First-principles data

compound & symmetry & case & theory & remark & result \\
\hline
Si–O scission in SiO2 by F⁻(aq) with NH4⁺(aq) (cluster model: Si(OSiH3)3-OH) & - & 3 further explicit waters, etchant at 1 mol/L, its parts already together, associative path & r2SCAN-D4/SMD//B3LYP-D4 & this method missed its lab check & Gibbs free energy of association of the separated reactants into the reactant complex at 25 °C 9.9 kJ mol⁻¹; Gibbs energy of activation Δ‡G for TS1 measured from the isolated reactants (formation of the Si-F bond, 25 °C) 38.8 kJ mol⁻¹; relative Gibbs energy of intermediate 1 (adduct, 25 °C, separated reactants = 0) 21.7 kJ mol⁻¹; G(INT2, adduct) − G(separated reactants) at 25 °C 45.6 kJ mol⁻¹; Gibbs free energy change from the isolated reactants to transition state 3 (silicon–oxygen bond scission) at 25 °C 66.1 kJ mol⁻¹; Gibbs energy ΔG of the post-reactive complex relative to the reactants at infinite separation (25 °C) 24.8 kJ mol⁻¹ \\
Si (silicon) & Fd-3m & ordered alloy with antimony at a site fraction x = 1/16 on the silicon sublattice, neutral Si15Sb cell of symmetry F-43m, in shear on (111) along [11-2], other stresses relaxed & DFT (r2SCAN) & - & Cauchy shear stress τ under 42% shear deformation 8.06 GPa; Cauchy shear stress τ under 44.2% shear deformation 8.19 GPa; Cauchy shear stress τ under 45.5% shear deformation 8.18 GPa; Cauchy shear stress τ under 47.2% shear deformation 7.89 GPa; Cauchy shear stress τ under 49% shear deformation 7.48 GPa \\
manganese substituting for aluminum at the (211) twin boundary in θ-CuAl2 & - & one solute atom per 0.74 nm² & DFT (r2SCAN) & not checked against measurements & solute-induced change in the work of separation per solute atom in the Rice-Wang model, solute staying where cleavage leaves it (negative = embrittling) 0.53 eV; ΔW_sep per unit area, no solute redistribution after cleavage 0.12 J m⁻²; segregation energy at the free surface without solute redistribution after cleavage, zero at a substitutional site in bulk CuAl2 (negative = segregates) 0.11 eV \\
Nd-doped monoclinic ZrO2 (P21/c) with Nd on 6.25% of cation sites and charge-compensating vacancies on 1.56% of O sites & - & clamped to the polar phase's (111) plane at 0% biaxial strain, in its own lowest orientation, one quasi-random Zr30Nd2O63 cell & r2SCAN+rVV10 & - & CN_eff(Nd) 6.2; mean bond length of neodymium atoms 2.327 Å; CN_eff(Zr) 6.5; mean bond length of zirconium atoms 2.129 Å; CN_eff(O) 3.3; mean bond length of oxygen atoms 2.130 Å \\
C2H5NO2 in water & - & singlet, protonated at O on N and amide N; ligand, in any protonation state: acetohydroxamate & B3LYP-D4/C-PCM with no outer waters & - & highest harmonic vibrational frequency 3619 cm-1 \\
amorphous In-Ga-Zn oxide (In:Ga:Zn = 2:3:1) & - & O atom (bonded to 2 In, 1 Ga and 1 Zn; 3.69 Å from the defect) at an O vacancy holding one H (charge +1; as H on metal; the missing O was bonded to 2 In and 1 Ga; nearest metals Ga at 1.7 Å, In at 2.1 Å, In at 3.3 Å, In at 3.5 Å and Ga at 3.6 Å) & LAK on r2SCAN geometries & such values missed their lab check; a learned potential made the glass & ¹⁷O quadrupolar coupling constant C_Q -2.48 MHz \\
[Ru(OH)2(H2O)4]+ in water & - & octahedral, doublet & ωB97M-V/SMD//B3LYP-D4 with no outer waters & - & HOMO energy level (E_HOMO) -8.914 eV; lowest virtual orbital energy εL (possibly a diffuse state) 0.023 eV; ΔG_solv (implicit solvent) -383.0 kJ mol⁻¹; electric dipole moment with respect to the center of mass 7.36 D \\
transition state for the insertion reaction RhCl(PF3)2 + SiH2 → Rh(SiH2Cl)(PF3)2 in the gas phase & - & singlet path & ωB97X-D3(BJ) & - & magnitude of the imaginary vibrational frequency 68 cm-1; length of the shorter additional bond between the reactants (Rh-H) 1.69 Å; Mayer bond order of the shorter additional Rh-H bond between the two reactants 0.47; Rh···H separation in the longer of the additional bonds joining the reactants 1.88 Å; Rh-H Mayer bond index for the longer of the additional bonds between the reactant fragments 0.28; q_Hirshfeld (first reactant fragment) 0.01 e \\
amorphous SiO2 with 4.1 OH per nm² & - & HfCl4 adsorbed on a full inhibitor layer of butanoic acid (bound by nPrCOOH + OH* → C4H7O2* + H2O; 3.4 per nm²), less one molecule per cell,, 1.45 nm² cell & ωB97M-V//r2SCAN+rVV10 & not checked against measurements; one patch of a glass that a learned potential made; the slab has a lower form & E_ads of the molecule (negative = bound) -1.98 eV \\
beta-Ga2O3 & C2/m & interstitial H next to interstitial H, charge 0, Cs symmetry, local vibrational mode: the 3rd highest of 4, mainly a rattling of the whole H2 molecule & DFT (r2SCAN) & the structure may be metastable in r2SCAN & harmonic wavenumber 956 cm-1 \\
Cu2Al3 & P-3m1 & Cu-Al divacancy & RPBE & the same calculation in r2SCAN missed its lab check on diffusion in compounds; its lowest form is 2 × Cu vacancy plus Cu on Al's site; a lower path may exist & activation energy for migration within the ab plane 0.68 eV; basal-plane diffusion activation energy Q, E_f + Em, stoichiometric composition at 300 °C 0.95 eV; activated-state energy for defect transport parallel to the basal plane, measured from the unreconstructed structure 0.45 eV; migration energy along the c axis 0.82 eV; activation energy for diffusion along c (formation + migration), stoichiometric crystal at 300 °C 1.09 eV; energy of the saddle point for c-axis diffusion above the unreconstructed defect configuration 0.59 eV \\
Ru(0001)-p(2×2)-O (θ = 1/4, hcp sites) & - & C atom (bonded to H, 2 C and Ru; one of 5 alike) of intact adsorbed (2,4-dimethylpentadienyl)(ethylcyclopentadienyl)ruthenium, coverage 0.99 per nm² & r2SCAN+rVV10 & - & C-H bond distance 1.09 Å; bonded C–C distance 1.42 Å; C-Ru bond distance 2.21 Å; height relative to the topmost heavy atom of the surface before adsorption 2.7 Å \\